According to DFT (PBEsol), hexagonal La2O3 (-1.5% (0001) biaxial strain) (remark: doubtful) has an orientationally averaged effective hole mass (harmonic average) of 1.319 m_e.
According to DFT (PBEsol), Sr2TiPbO6 (space group P4/mmm, No. 123) (remark: doubtful) has an orientationally averaged effective hole mass (harmonic average) of 1.189 m_e.
At the DFT (r2SCAN) level, SiO2 (space group C2/c) (-2.25% uniaxial strain along [100], other dimensions held) (remark: doubtful) shows an orientationally averaged effective hole mass (harmonic average) of 3.239 m_e.
According to GLLB-SC, Hf3TiS8 (space group P2/m) has an orientationally averaged effective hole mass (harmonic average) of 0.660 m_e.